Simulation summary

Task: estimate the r²SCAN with HSE06 band edges result for Se vacancy in Cu2CdGeSeS3 (space group Cm) (in the growth that favours it most) (remark: further charges may be stable).
Answer: defect formation energy at mid-gap 1.43 eV

Task: estimate the r²SCAN with HSE06 band edges result for a chromium atom occupying a calcium lattice site (Cr(Ca)) in monoclinic Ca4SiN4 (space group P21/c) (lattice site 4e (0.05, 0.08, 0.38), growth environment where the defect forms most readily) (remark: further charges may be stable).
Answer: defect formation energy at mid-gap 1.74 eV

Task: estimate the r²SCAN with HSE06 band edges result for Zr on Er's site in ErPO4 (space group I41/amd) (in the growth that favours it most).
Answer: defect formation energy at mid-gap 0.24 eV

Task: estimate the r²SCAN with HSE06 band edges result for a nitrogen atom occupying a sulfur lattice site (N(S)) in tetragonal Zn3BeS4 (zinc beryllium sulfide) (space group I-42m) (at the chemical potential limit most favorable to the defect) (remark: further charges may be stable).
Answer: defect formation energy at mid-gap 1.76 eV

Task: estimate the r²SCAN+rVV10 with HSE06 band edges result for a carbon atom occupying a bismuth lattice site (C(Bi)) in trigonal Ba-Mg-Bi compound BaMg5Bi4 (space group P-3m1) (2d (1/3, 2/3, z) with z = 0.4, growth limit where the defect's ΔH_f is lowest).
Answer: defect formation energy at mid-gap 2.04 eV

Task: estimate the r²SCAN with HSE06 band edges result for the oxygen self-interstitial (O(i)) in CaGeO3 wollastonite (space group P-1) (at the chemical potential limit most favorable to the defect).
Answer: defect formation energy at mid-gap 2.11 eV

Task: estimate the r²SCAN with HSE06 band edges result for a nitrogen atom occupying a sulfur lattice site (N(S)) in monoclinic LaCuS2 (lanthanum copper sulfide) (space group P21/c) (lattice site 4e (0.09, 0.73, 0.5), growth environment where the defect forms most readily) (remark: further charges may be stable).
Answer: defect formation energy at mid-gap 2.49 eV

Task: estimate the r²SCAN with HSE06 band edges result for an aluminum atom occupying a silicon lattice site (Al(Si)) in chalcopyrite MgSiAs2 (at the chemical potential limit most favorable to the defect) (remark: further charges may be stable).
Answer: defect formation energy at mid-gap 0.35 eV

Task: estimate the r²SCAN+rVV10 with HSE06 band edges result for a strontium atom occupying a silver lattice site (Sr(Ag)) in tetragonal Ag2BeSnSe4 (silver beryllium tin selenide) (space group I-42m) (at the chemical potential limit most favorable to the defect) (remark: further charges may be stable).
Answer: defect formation energy at mid-gap 1.37 eV

Task: estimate the r²SCAN with HSE06 band edges result for Mg on Dy's site in Dy2O3 (space group P-3m1) (in the growth that favours it most) (remark: further charges may be stable).
Answer: defect formation energy at mid-gap -0.06 eV

Q: What does r²SCAN+rVV10 with HSE06 band edges give for a rhodium vacancy (V(Rh)) in rhombohedral RhGeTe3 (space group R-3) (at the chemical potential limit most favorable to the defect) (remark: further charges may be stable)?
A: The defect formation energy at mid-gap is 1.32 eV.

Task: estimate the r²SCAN+rVV10 with HSE06 band edges result for Mg on In's site in Zn3In2Se6 (space group R3) (site 3a at 0 0 0.16, in the growth that favours it most) (remark: further charges may be stable).
Answer: defect formation energy at mid-gap 0.42 eV

Q: What does r²SCAN with HSE06 band edges give for a silicon atom occupying a nitrogen lattice site (Si(N)) in tetragonal Li8N2Se (space group I41md) (at the chemical potential limit most favorable to the defect) (remark: further charges may be stable)?
A: The defect formation energy at mid-gap is 4.57 eV.

Q: What does r²SCAN+rVV10 with HSE06 band edges give for In on Cd's site in stannite Cu2CdSiTe4 (space group I-42m) (in the growth that favours it most)?
A: The defect formation energy at mid-gap is 0.67 eV.

Q: What does r²SCAN+rVV10 with HSE06 band edges give for a selenium-on-tungsten antisite defect (Se(W)) in orthorhombic WMoSe4 (tungsten molybdenum selenide) (space group Cmm2) (at the chemical potential limit most favorable to the defect) (remark: further charges may be stable)?
A: The defect formation energy at mid-gap is 2.60 eV.

Q: What does r²SCAN+rVV10 with HSE06 band edges give for a phosphorus atom occupying a sulfur lattice site (P(S)) in orthorhombic RbKS (rubidium potassium sulfide) (space group Pnma) (at the chemical potential limit most favorable to the defect)?
A: The defect formation energy at mid-gap is 0.86 eV.

Q: What does r²SCAN with HSE06 band edges give for P on S's site in Cu2S (space group P43212) (in the growth that favours it most)?
A: The defect formation energy at mid-gap is 0.63 eV.

Task: estimate the r²SCAN+rVV10 with HSE06 band edges result for a fluorine atom occupying a selenium lattice site (F(Se)) in monoclinic CdAg2GeTe2Se2 (space group C2) (at the chemical potential limit most favorable to the defect).
Answer: defect formation energy at mid-gap 1.21 eV

Q: What does r²SCAN with HSE06 band edges give for Li on Ca's site in CaSb10O10S6 (space group C2/c) (in the growth that favours it most) (remark: further charges may be stable; The perfect crystal gains by a distortion that a defect or a carrier set off in another calculation, so it is probably unstable at 0 K, and these numbers are for the undistorted form)?
A: The defect formation energy at mid-gap is 0.58 eV.

Q: What does r²SCAN with HSE06 band edges give for Sn on In's site in CuInHfS4 (space group Imma) (in the growth that favours it most)?
A: The defect formation energy at mid-gap is -0.24 eV.

Task: estimate the r²SCAN+rVV10 with HSE06 band edges result for an interstitial hydrogen atom (H(i)) in orthorhombic Ba2Ge2Te5 (space group Pna21) (at the chemical potential limit most favorable to the defect).
Answer: defect formation energy at mid-gap 1.29 eV

Q: What does r²SCAN with HSE06 band edges give for an aluminum atom occupying a zirconium lattice site (Al(Zr)) in orthorhombic Zr3O3N2 (space group Cmcm) (Wyckoff 4c, x = 0, y = 0.19, z = 0.25, in the chemical potential limit that most favors the defect) (remark: further charges may be stable)?
A: The defect formation energy at mid-gap is 2.38 eV.

Q: What does r²SCAN with HSE06 band edges give for a zinc-on-cadmium antisite defect (Zn(Cd)) in orthorhombic CdZnS2 (cadmium zinc sulfide) (space group Pmc21) (at the chemical potential limit most favorable to the defect)?
A: The defect formation energy at mid-gap is 0.05 eV.

Q: What does r²SCAN with HSE06 band edges give for a magnesium atom occupying an yttrium lattice site (Mg(Y)) in rhombohedral Y6WO12 (yttrium tungsten oxide) (space group R-3) (at the chemical potential limit most favorable to the defect) (remark: further charges may be stable)?
A: The defect formation energy at mid-gap is 0.84 eV.